DD-PBE0 on HSE06 geometries run on monoclinic Ga1 In1 O4 Zn1 (#10), substitutional Tc impurity at the Ga site, Ga and Zn ordered in rows, charge +2, spin 1, about Cs symmetry, nucleus: Ga with 4 O at 1.85 to 1.90 Å, 3.26 Å from the atom with the most spin (remark: the isotropic part lacks core polarization) finished: isotropic ⁶⁹Ga hyperfine coupling a = 22.7 MHz, axial ⁶⁹Ga hyperfine coupling b (A∥ = a + 2b) = 1.49 MHz
RPBE on rescaled r2SCAN geometries (VASP) run on aluminium (Fm3̄m, no. 225), antimony on an aluminum site at a coherent twin boundary (CTB) on (111) (remark: not checked against measurements) finished: segregation energy (on the site nearest the fault plane, negative if bound) = -0.103 eV
PBE0-D3(BJ) run on the gas-phase reaction HfCp2Me2 + NH3 → HfCpMe2(NH2) + CpH finished: magnitude of the transition state's imaginary frequency = 846 cm-1, N-H distance in the transition state (breaking bond) = 1.501 Å, Hf-C distance in the transition state (breaking bond) = 3.825 Å, C-H distance in the transition state (forming bond) = 1.279 Å, Hf-N distance in the transition state (forming bond) = 2.144 Å
B2GP-PLYP-D3(BJ)//ωB97X-D3(BJ) run on loss of one Si atom from Si(NSi₂H₆) to give NSi₂H₆ in the gas phase (remark: not checked against measurements) finished: bond dissociation energy at 0 K = 4.58 eV
r2SCAN ΔSCF run on amorphous In-Ga-Zn oxide (In:Ga:Zn = 2:2:1), nearest metal to an H on metal at interstitial H (charge -1) (remark: not checked against measurements; a learned potential made the glass; without the cell's charged background, about 0.2 eV higher per unit of positive charge; some sites aren't minima in HSE06; some sites include a lasting rearrangement of the glass; most sites probably have a lower form) finished: core-level In 3d binding-energy shift (relative to its element's mean in the defect-free film, mean over 15 sites where that is In) = -0.17 eV, core-level In 3d binding-energy shift (relative to its element's mean in the defect-free film, lowest of 15 sites where that is In) = -0.62 eV, core-level In 3d binding-energy shift (relative to its element's mean in the defect-free film, highest of 15 sites where that is In) = 0.42 eV, core-level In 3d binding-energy shift (relative to its element's mean in the defect-free film, mean over the 5 sites where it's bonded to 4 O and 1 H) = -0.25 eV, core-level In 3d binding-energy shift (relative to its element's mean in the defect-free film, mean over the 8 sites where it's bonded to 5 O and 1 H) = -0.15 eV
B2GP-PLYP-D3(BJ)//ωB97X-D3(BJ) run on gaseous SH(NEtMe), name: (ethylmethylamido)hydridosulfur (remark: not checked against measurements) finished: vertical ionization energy = 8.99 eV, adiabatic ionization energy = 7.60 eV, adiabatic electron affinity (the anion is in loosely held pieces) = 0.13 eV, anion vertical detachment energy (the anion is in loosely held pieces) = 2.56 eV
LDA run on wurtzite Al₀.₈₃Sc₀.₁₇N with 12.5% In on the cation sublattice, stress-free, one Al₃₄Sc₈In₆N₄₈ SQS, most favourable unconstrained ferroelectric reversal path identified in a cell of 48 f.u. (remark: not checked against measurements) finished: switching barrier = 76.9 meV per formula unit
r2SCAN run on Si dangling bond (backed by three N) with added H near the interface of SiO2 on Si3N4 (model 2), 2.4 Å into the a-Si₃N₄ from interface 2 (remark: one site in one model; a lower structure may be missing; not checked against measurements) finished: passivation reaction energy (negative if exothermic) exchanging atoms with H2 molecules (Fermi level at mid-gap of amorphous Si3N4) = -1.75 eV
rev-vdW-DF2 run on substitutional point defect Be_B in an unsupported h-BN monolayer (remark: depends on the cell's size; such values missed their lab check) finished: transition level above valence band (+1/0) = -0.48 eV, transition level relative to the vacuum level (+1/0) = -6.45 eV
r2SCAN ΔSCF run on monoclinic ZrO2 (P21/c), Cu on Zr's site, charge -3, atom: O with 2 Zr at 1.96 to 2.05 Å and 1 Cu at 1.97 Å, 2.0 Å from the defect (remark: such values missed their lab check) finished: core-level O 1s binding-energy shift (relative to the same site in the perfect crystal) = -0.79 eV, core-level O 1s binding-energy shift (relative to the mean over O's sites in the perfect crystal) = -1.01 eV, initial-state part of the O 1s shift (relative to the same site in the perfect crystal) = -0.70 eV, final-state (screening) part of the O 1s shift (relative to the same site in the perfect crystal) = -0.09 eV
r2SCAN+rVV10 run on amorphous SiO₂ with 4.1×10¹⁴ OH/cm², reaction O-H* + MoO2Br2 → O-MoO2Br* + HBr at a full inhibitor layer of (dimethylamino)trimethylsilane (bound by SiMe3(NMe2) + H* → SiC3H9* + C2H7N; 2.8 per nm²), supercell area of 1.45 nm² (remark: one patch of a glass that a learned potential made; the slab has a lower form) finished: Bader charge of the reacting O atom at the transition state = -1.39 e, Bader charge of the reacting H atom at the transition state = 0.46 e, Bader charge of the reacting Mo atom at the transition state = 2.47 e, Bader charge of the reacting Br atom at the transition state = -0.50 e
r2SCAN+rVV10 run on self-supporting (112)-cut sheet of tetragonal anatase (I41/amd) TiO₂ made up of 3 layers of cations, uncovered surfaces (remark: not checked against measurements) finished: surface energy (mean of both faces) = 1.14 J/m2, magnitude of the difference between its faces' vacuum levels = 0.00 eV
r2SCAN-D4//PBE0-D3(BJ) run on gas-phase reaction Hdmap → CH3N(CH3)CH2CHCH2 + H2O, Hdmap: 1-dimethylamino-2-propanol (remark: the same calculation in ωB97M-V missed its lab check on main-group barriers) finished: activation enthalpy at 298 K (one step) = 254.7 kJ/mol
CCSD(T)//ωB97X-D3(BJ) run on the gas-phase dissociative electron attachment e⁻ + GeCl3(NH2) → GeCl3⁻ + NH2 (remark: not checked against measurements) finished: thermochemical threshold energy at 0 K = -0.19 eV
ωB97M-V//r2SCAN+rVV10 run on PbF₂(111) in the β phase, reaction Pb* + F* + Hhfac(g) → Pb(hfac)* + HF(g) at a top Pb atom (originally bonded to 7 F), cell area 1.35 nm² (remark: not checked against measurements) finished: reaction energy of the ligand's uptake = -0.66 eV
ωB97M-V//ωB97X-D3(BJ) run on the gas-phase dissociation SiMe3(nBu)⁺ → SiMe3⁺ + nBu (remark: not checked against measurements) finished: dissociation energy at 0 K = 1.21 eV